Relaxed structures from a DFT study of these cases:
- perovskite BaTiO3 with 1 Na for Ba and 1 Ta for Ti in 8 formula units; one quasi-random cell, stress-free
- perovskite NaTaO3; stress-free

They can include metastable forms, forms that only their symmetry keeps from distorting, and reference structures, such as a clean host or a free molecule. Many lattices were held, and may come from another functional. Learned potentials proposed many of the starting structures, and made any amorphous part.

A crystal, started in the perovskite structure (Ba7NaTaTi7O24), loosely relaxed in PBEsol with the lattice free:
{"group": "Cm", "cell": {"a": 11.287, "b": 11.267, "c": 7.973, "beta": 90.22}, "sites": [["Ba", "2a", 0.004, 0.5, 0.4961], ["Ba", "2a", 0.4982, 0.5, 0.0036], ["Ba", "2a", 0.4983, 0.5, 0.4956], ["Ba", "4b", 0.2508, 0.253, 0.4968], ["Ba", "4b", 0.2514, 0.2532, 0.0027], ["Na", "2a", 0.0194, 0.5, 0.9964], ["O", "2a", 0.2446, 0, 0.0051], ["O", "2a", 0.2447, 0.5, 0.0075], ["O", "2a", 0.2448, 0.5, 0.5089], ["O", "2a", 0.2468, 0, 0.5053], ["O", "4b", 0.1188, 0.1275, 0.2544], ["O", "4b", 0.1191, 0.373, 0.7561], ["O", "4b", 0.1195, 0.3738, 0.2548], ["O", "4b", 0.1223, 0.1247, 0.7556], ["O", "4b", 0.368, 0.3766, 0.2542], ["O", "4b", 0.3683, 0.1238, 0.2564], ["O", "4b", 0.3688, 0.3771, 0.7561], ["O", "4b", 0.3713, 0.1258, 0.7547], ["O", "4b", 0.4962, 0.2496, 0.5113], ["O", "4b", 0.4962, 0.2514, 0.0069], ["Ta", "2a", 0.2522, 0, 0.7531], ["Ti", "2a", 0.2534, 0.5, 0.241], ["Ti", "2a", 0.2575, 0.5, 0.7459], ["Ti", "2a", 0.2611, 0, 0.2469], ["Ti", "4b", 0.0053, 0.2566, 0.7457], ["Ti", "4b", 0.0073, 0.2521, 0.2392]]}

A crystal, started in the perovskite structure (7 Ba, 1 Na, 24 O, 1 Ta and 7 Ti atoms), loosely relaxed in PBEsol with the lattice free:
40
Lattice="7.984 0.0047 -0.0088 0.0047 7.9446 -0.0029 -0.0088 -0.0029 7.9885" pbc="T T T"
Ba 3.988 0.029 0.021
Ba 7.928 0.025 0.017
Ba 3.987 3.944 0.018
Ba 7.934 3.947 0.012
O 2.002 5.984 0.013
O 2.02 0.015 1.985
O 0.047 1.99 1.993
O 4.042 1.979 2.002
O 6.004 3.943 1.997
O 2.004 3.983 2.003
O 0.004 5.945 1.991
Ta 1.969 5.974 2.048
O 3.992 5.96 2.003
O 5.991 7.914 1.979
Ti 1.878 1.959 2.129
Ti 5.913 2.042 2.108
Ti 5.997 6.058 2.127
O 2.016 2.018 3.967
O 6.004 1.986 3.968
O 2.011 5.976 4
O 5.995 5.972 3.954
Ba 3.984 0.03 4.065
Ba 3.986 3.96 4.063
Ba 7.927 3.952 4.055
Na 7.81 0.041 4.191
O 2.017 0.035 6.007
O 6.005 0.032 5.98
O 0.032 2.002 5.991
O 4.04 2.007 5.98
O 2.001 4.041 5.99
O 6.01 4.014 5.975
Ti 1.874 5.927 6.016
O 0.043 5.991 5.996
O 4.04 5.989 5.989
Ti 1.892 1.904 6.072
Ti 5.93 1.922 6.056
Ti 5.904 5.932 6.086
O 1.999 2.004 7.948
O 6.002 1.986 7.944
O 5.997 5.967 7.948

A crystal, started in the perovskite structure (Ba7NaTaTi7O24), relaxed in PBEsol with the lattice free:
{"group": "Cm", "cell": {"a": 11.282, "b": 11.267, "c": 7.979, "beta": 90.23}, "sites": [["Ba", "2a", 0.0044, 0, 0.9946], ["Ba", "2a", 0.0053, 0, 0.5004], ["Ba", "2a", 0.4988, 0, 0.5001], ["Ba", "4b", 0.2517, 0.2465, 0.5003], ["Ba", "4b", 0.2521, 0.2466, 0.9942], ["Na", "2a", 0.0044, 0.5, 0.974], ["O", "2a", 0.2457, 0, 0.0055], ["O", "2a", 0.246, 0.5, 0.0014], ["O", "2a", 0.2465, 0.5, 0.5012], ["O", "2a", 0.2474, 0, 0.5076], ["O", "4b", 0.1191, 0.1284, 0.2524], ["O", "4b", 0.1201, 0.1274, 0.7541], ["O", "4b", 0.1201, 0.3744, 0.7522], ["O", "4b", 0.1225, 0.3747, 0.2538], ["O", "4b", 0.3682, 0.3773, 0.7529], ["O", "4b", 0.3699, 0.1244, 0.2545], ["O", "4b", 0.3706, 0.1237, 0.7533], ["O", "4b", 0.3713, 0.3749, 0.2516], ["O", "4b", 0.4964, 0.2491, 0.5075], ["O", "4b", 0.4967, 0.2501, 0.0067], ["Ta", "2a", 0.2476, 0.5, 0.2451], ["Ti", "2a", 0.2572, 0.5, 0.7475], ["Ti", "2a", 0.2603, 0, 0.7458], ["Ti", "2a", 0.2628, 0, 0.2389], ["Ti", "4b", 0.0048, 0.2486, 0.237], ["Ti", "4b", 0.0085, 0.254, 0.7422]]}

A crystal, started in the perovskite structure (Ba7NaTaTi7O24), relaxed in r2SCAN+rVV10 with the lattice free:
{"group": "Cm", "cell": {"a": 11.317, "b": 11.3, "c": 8.001, "beta": 90.25}, "sites": [["Ba", "2a", 0.0041, 0, 0.995], ["Ba", "2a", 0.005, 0, 0.5004], ["Ba", "2a", 0.4988, 0, 0.5], ["Ba", "4b", 0.2515, 0.2466, 0.5004], ["Ba", "4b", 0.2519, 0.2468, 0.9946], ["Na", "2a", 0.0058, 0.5, 0.9733], ["O", "2a", 0.2454, 0.5, 0.0018], ["O", "2a", 0.2461, 0, 0.0058], ["O", "2a", 0.2464, 0.5, 0.5006], ["O", "2a", 0.2477, 0, 0.5083], ["O", "4b", 0.1188, 0.129, 0.2519], ["O", "4b", 0.1196, 0.3747, 0.7528], ["O", "4b", 0.1199, 0.1281, 0.7542], ["O", "4b", 0.1225, 0.3751, 0.2529], ["O", "4b", 0.3676, 0.3777, 0.7528], ["O", "4b", 0.3701, 0.124, 0.254], ["O", "4b", 0.3708, 0.1232, 0.754], ["O", "4b", 0.3709, 0.3752, 0.251], ["O", "4b", 0.4966, 0.2487, 0.5082], ["O", "4b", 0.4967, 0.2494, 0.0071], ["Ta", "2a", 0.2475, 0.5, 0.2449], ["Ti", "2a", 0.2571, 0.5, 0.7477], ["Ti", "2a", 0.2612, 0, 0.7461], ["Ti", "2a", 0.2635, 0, 0.2382], ["Ti", "4b", 0.005, 0.2491, 0.2364], ["Ti", "4b", 0.0088, 0.2543, 0.7423]]}

A crystal, started in the perovskite structure (Ba7NaTaTi7O24), relaxed in LDA with the lattice free:
{"group": "Cm", "cell": {"a": 11.161, "b": 11.159, "c": 7.903, "beta": 90.16}, "sites": [["Ba", "2a", 0.0041, 0, 0.995], ["Ba", "2a", 0.0048, 0, 0.5008], ["Ba", "2a", 0.498, 0, 0.5006], ["Ba", "4b", 0.251, 0.2465, 0.5011], ["Ba", "4b", 0.2515, 0.2465, 0.9947], ["Na", "2a", 0.0025, 0.5, 0.9702], ["O", "2a", 0.2464, 0.5, 0.0004], ["O", "2a", 0.2464, 0, 0.0044], ["O", "2a", 0.2469, 0.5, 0.5014], ["O", "2a", 0.248, 0, 0.5062], ["O", "4b", 0.1203, 0.1275, 0.252], ["O", "4b", 0.1209, 0.3749, 0.7522], ["O", "4b", 0.1214, 0.1266, 0.7537], ["O", "4b", 0.1226, 0.3743, 0.2541], ["O", "4b", 0.3695, 0.3767, 0.7527], ["O", "4b", 0.3707, 0.1251, 0.2544], ["O", "4b", 0.3717, 0.124, 0.7533], ["O", "4b", 0.3721, 0.3746, 0.2514], ["O", "4b", 0.4969, 0.2493, 0.5063], ["O", "4b", 0.4971, 0.2503, 0.0053], ["Ta", "2a", 0.247, 0.5, 0.2456], ["Ti", "2a", 0.2555, 0.5, 0.7484], ["Ti", "2a", 0.2581, 0, 0.7471], ["Ti", "2a", 0.261, 0, 0.2404], ["Ti", "4b", 0.0034, 0.2489, 0.2385], ["Ti", "4b", 0.0065, 0.2539, 0.7438]]}
